With r2SCAN meta-GGA, we obtain for interstitial F next to interstitial O in 4H-SiC (P63mc) (in its lowest form at each charge) (remark: not checked against measurements) a lowest principal value of the elastic dipole (positive if it expands the crystal) (charge +1, Fermi level at the valence band top) of 16.2 eV, a middle principal value of the elastic dipole (positive if it expands the crystal) (charge +1, Fermi level at the valence band top) of 19.8 eV and a highest principal value of the elastic dipole (positive if it expands the crystal) (charge +1, Fermi level at the valence band top) of 36.0 eV.
With r2SCAN meta-GGA, we obtain for interstitial H near the interface of SiO₂ on the polar faces of 4H-SiC (2.0 Å into the amorphous SiO2 from interface 2, the C face, (000-1), of 4H-SiC against SiO2, bonded to 1 O at charge +1, bonded to 1 C at charge -1) (remark: one site in one model; a metastable level in HSE06; the H stays a proton, with its electrons on the stack's own atoms; the same calculation in HSE06 missed its lab check) a transition level above valence band of 4H-SiC (+1/0) of 0.86 eV.
Calculations on Ni_6 cluster on the clean Ti-terminated TiN(111) surface (lowest form found, unreacted with the surface) with GGA-PBEsol (remark: the same calculation in r2SCAN+rVV10 missed its lab check; includes a change of the slab's own moment; the program warned about an electronic state; the slab's magnetism may be an artefact) yield an energy to detach one atom as an isolated adatom of 0.68 eV.
Calculations on the band of the Ge-H stretch of GeH2 bonded to two Si (the higher in wavenumber of 2 such; one mode per cell) at the reacting site before the step Cl* + H* → HCl(g) (with one atom from each of two neighbouring top atoms that aren't dimerised (GeH-Cl and GeH-H); each site atom also has an outer H) on Si(001)-2×1 with adsorbed H on all spectator sites (2.4 nm² cell) with rev-vdW-DF2 yield a mean length of the stretching bonds of 1.539 Å.
Calculations on a Zn atom (bonded to 5 O; to 4 O without the defect; 2.74 Å from the defect) at interstitial H (charge +1; as a hydroxyl; nearest metals Zn at 2.3 Å, Zn at 2.4 Å, Zn at 2.4 Å, Zn at 2.6 Å and Zn at 2.7 Å) in amorphous multicomponent oxide with In, Ga and Zn cations in a mole ratio of 1:1:4 with r2SCAN meta-GGA (remark: such values missed their lab check; a learned potential made the glass; includes a lasting rearrangement of the glass) yield a quadrupole coupling C_Q of ⁶⁷Zn of 22.5 MHz and a field-gradient asymmetry η of 0.70.
Calculations on a Si atom (bonded to 3 O at 1.62 to 1.63 Å and 1 Si at 2.31 Å; 1.5 Å from the defect's centre; 1.0 Å into the amorphous SiO2 from the interface) at an O vacancy (charge 0; 1.7 Å into the amorphous SiO2 from the interface) in a stack of amorphous Al2O3 on amorphous SiO2 with HSE06 hybrid DFT (remark: one small model of the interface) yield an intrinsic-atomic-orbital (IAO) charge of Si (ground state) of 1.37 e.
With CCSD(T)//ωB97X-D3(BJ), we obtain for the gas-phase dissociative ionization e⁻ + AlMeBr → AlMe + Br⁺ + 2 e⁻ (remark: not checked against measurements) a thermochemical threshold energy at 0 K of 14.53 eV.
With scalar-relativistic r²SCAN, we obtain for an isolated neutral Mn–Mn atom pair (lowest electronic state found, spin-unrestricted) (remark: spin-contaminated, so the true ground state's may differ) a net number of unpaired spins (2.4 Å apart) of 10.
With PBEsol ΔSCF on r²SCAN+rVV10 geometries, we obtain for a surface Ru atom (bonded to 9 Ru, and to B of the adsorbate; level with the adsorbate-free surface's top heavy atom) beside reacted BCl3 (split into BCl2 (on Ru) and Cl (on Ru)) on clean Ru(0001) (coverage 0.99 per nm²) (remark: its lab check passed, but had no case like this; other products may be lower) a core-level Ru 3d5/2 binding energy (from the Fermi level, calibrated to one measured line) of 279.60 eV and a core-level Ru 3d5/2 binding-energy shift (relative to the substrate's own line) of -0.40 eV.
With r²SCAN+rVV10, we obtain for polar o-phase HfO₂ with Zr replacing 50% of the cations plane by plane, in adjacent cation planes normal to its b axis (stress-free, Hf16Zr16O64 cell, uniform polarization reversal with the polar and spacer layers swapping roles) (remark: not checked against measurements; another path to the same state is lower) a switching barrier of 98.9 meV per formula unit.
Calculations on N_O in amorphous In-Ga oxide (In:Ga = 2:1) (at an O site originally bonded to Ga at 1.83 Å, In at 2.03 Å, In at 2.11 Å, Fermi level at the conduction band minimum, against ½N2 and ½O2) with HISS (remark: a learned potential made the glass; not checked against measurements, and a related check on crystals missed; one site in one model) yield a formation energy (charge +1) of 5.82 eV and a formation energy (charge -1) of 4.20 eV.
Calculations on an O atom (neighbours Ga at 1.90 Å (which has 5 O), Ga at 1.91 Å (5 O), In at 2.16 Å (6 O), In at 2.26 Å (6 O)) in InGaZnO₄ in the amorphous state (defect-free, quenched sample 8, 1 eV broadening, energy scale calibrated to ZnO's measured peak) with LAK with a full core hole on r²SCAN geometries (remark: such values missed their lab check; a learned potential made the glass) yield an onset of the O K-edge absorption (where the cross-section reaches 0.25 Mb) of 532.43 eV, a centroid of the O K-edge absorption (over 528 to 548 eV) of 539.18 eV, a peak energy of the O K-edge absorption (1st of 2 peaks) of 534.2 eV and a peak energy of the O K-edge absorption (2nd of 2 peaks) of 540.7 eV.
Calculations on Co₂ZrSi₂ (I4/mmm) with r²SCAN + Boltzmann transport (remark: this method missed its lab check) yield an electron mean free path at 295 K, as ρλ over the phonon-limited resistivity (along a) of 9.66 nm, an electron mean free path at 295 K, as ρλ over the phonon-limited resistivity (along c) of 11.7 nm, a current-weighted electron mean free path at 295 K (along a) of 11.0 nm and a current-weighted electron mean free path at 295 K (along c) of 12.3 nm.
Calculations on Ti(CH₃)₂(ads) → Ti(CH₂)(CH₃)(ads) + H(ads) on Si-terminated C54-phase TiSi₂(111) with harmonic transition-state theory on r²SCAN+rVV10//rev-vdW-DF2 (remark: the same calculation in rev-vdW-DF2 missed its lab check on barriers) yield a log10 of the forward rate constant in s⁻¹ (200 °C) of 2.1, a log10 of the forward rate constant in s⁻¹ (300 °C) of 3.7, a log10 of the forward rate constant in s⁻¹ (400 °C) of 4.9 and a log10 of the backward rate constant in s⁻¹ (300 °C, per site at unit coverages) of 3.6.
Calculations on CH3NCH2 adsorbed on Ni/Si-terminated NiSi(111) with optB88-vdW//rev-vdW-DF2 (remark: the same calculation in rev-vdW-DF2 missed its lab check on binding energies) yield a harmonic free energy of adsorption at 10 Pa (200 °C) of -0.99 eV, a harmonic free energy of adsorption at 10 Pa (300 °C) of -0.71 eV and a harmonic free energy of adsorption at 10 Pa (400 °C) of -0.43 eV.
Calculations on the gas-phase ion-pair formation e⁻ + InMeEt → InMe⁺ + C2H5⁻ + e⁻ with CCSD(T)//ωB97X-D3(BJ) (remark: not checked against measurements) yield a thermochemical threshold energy at 0 K of 8.49 eV.
Calculations on a gold atom occupying a silicon lattice site in beta-Si₃N₄ (P6₃/m) (charge 0, spin 1/2, about C1 symmetry, nucleus: N with 3 Si at 1.73 to 1.74 Å, 2.67 Å from the atom with the most spin) with HSE06 hybrid DFT (remark: the ground state is unsure) yield a net p spin on the atom (in its PAW sphere) of 0.021 electrons.
With r2SCAN meta-GGA, we obtain for an O atom (bonded to 2 In and 1 Ga; 2.35 Å from the defect) at an O vacancy holding one H (charge +1; as H on metal; the missing O was bonded to 3 In and 1 Ga; nearest metals Ga at 1.7 Å, In at 2.2 Å, In at 2.5 Å, Ga at 3.3 Å and In at 3.4 Å) in a-InGaO (In:Ga = 3:1) (remark: not checked against measurements; a learned potential made the glass; without the cell's charged background, about 0.2 eV higher per unit of positive charge; with the core hole its sign may differ) an initial-state O 1s binding-energy shift (relative to its element's mean in the defect-free film) of 0.39 eV and an initial-state O 1s binding-energy shift (relative to the same atom without the defect) of 0.40 eV.
Calculations on Si-terminated fluorite CoSi2(111) under a thin melt-quenched SiC layer (layer of 44 atoms per nm², mean of 2 samples, cut with its top layer 0.77 Å above the next (Co) layer, 147 Å² surface cell) with r2SCAN meta-GGA (remark: a learned potential made the layer) yield a mean Co-Si bond length between added atoms and the substrate of 2.37 Å, a mean Si-C bond length between added atoms and the substrate of 1.98 Å and a mean Si-Si bond length between added atoms and the substrate of 2.50 Å.
Calculations on the reaction Co(CH2CHCH2)(CO)3* + H* → Co(CO)3* + CH3CHCH2* on Si-terminated CoSi2(111) with RPBE//rev-vdW-DF2 (remark: an adsorbed state has a lower form, perhaps behind a barrier; the path may rise further; a lower path, on which other bonds change too, may exist; only an estimate, as no saddle converged) yield an activation barrier from the separately adsorbed reactants of 1.18 eV.
Calculations on the reaction Al(C₂H₅)I₂(a) → Al(C₂H₅)I(a) + I(a) on Al-terminated γ-TiAl(110) with rev-vdW-DF2 (remark: this method puts whole depositions too far uphill) yield a reaction energy (each species adsorbed separately) of -0.01 eV.
With r²SCAN-D4//ωB97X-D3(BJ), we obtain for the gas-phase dissociative ionization e⁻ + GeCl3(NHMe) → GeCl3⁺ + NHMe + 2 e⁻ (remark: not checked against measurements) a thermochemical threshold energy at 0 K of 11.60 eV.
With a collision-limit estimate on PBE0-D3(BJ), we obtain for the gas-phase reaction CoCl2(C2H4) → CoCl2 + C2H4 (remark: not checked against measurements) a log10 of an upper bound on the high-pressure rate constant in s⁻¹ (200 °C) of 9.8, a log10 of an upper bound on the high-pressure rate constant in s⁻¹ (300 °C) of 10.9 and a log10 of an upper bound on the high-pressure rate constant in s⁻¹ (400 °C) of 11.6.
Calculations on (CH₃)₃CNH₂* → CH₃C(CH₂)(CH₃)NH₂* + H* on Mo(110) already carrying 3.6 × 10¹⁴ PF₃/cm² (1.12 nm² cell) with rev-vdW-DF2 (remark: this method missed its lab check on clean surfaces' barriers; any barrier to entering the layer is left out) yield an energy of the transition state relative to the gas-phase reactant of -1.12 eV.